Computed values

Al1 As1 In5 P3 Sb2 (Pm) was studied in PBEsol, where its V/N equals 28 Å³ per atom.